Calculated properties

Experiment gives AgI (F-43m) a density of 5.69 g/cm³ (miersite, cubic, 298 K, X-ray cell volume). Experiment gives AgI (phase not stated) a cohesive energy of 109 kcal/mol, or 2.36 eV per atom.
Task: estimate the r2SCAN meta-GGA result for silver monoiodide (AgI) in F-43m.
Answer: crystal density 5.48 g/cm³, formation energy with respect to competing phases -81 meV per atom and crystal binding energy relative to isolated atoms 2.37 eV atom⁻¹